First-principles data

r2SCAN run on CuPt2Zn3 in P-3m1 finished: states at the Fermi level per eV per atom of its element (Pt 5d) = 0.27, states at the Fermi level per eV per atom of its element (Cu 3d) = 0.093, states at the Fermi level per eV per atom of its element (Zn 3d) = 0.009
r2SCAN+U+rVV10 run on Fe3Br8 in C2/m finished: electron density of states mass = 14 m_e, effective density of conduction states at 300 K = 1.4e+21 per cm³, distance to the next conduction band of its spin = 0.00 eV, hole mass = 2.1 m_e, hole density of states mass = 2.7 m_e, effective density of valence states at 300 K = 1.1e+20 per cm³
r2SCAN run on MgRu2Si in Fm-3m finished: reflectance (450 nm) = 39 %, reflectance (550 nm) = 25 %, reflectance (633 nm) = 46 %, reflectance (650 nm) = 56 %
r2SCAN run on Ag2Mg3Sn in P4/mmm, Mössbauer hyperfine parameters of 119Sn finished: isomer shift against CaSnO3 or SnO2 (Sn) = 2.50 mm/s, quadrupole splitting (Sn) = 0.55 mm/s, field gradient Vzz (Sn) = -6.62 ×10²¹ V/m², field gradient's asymmetry (Sn) = 0.00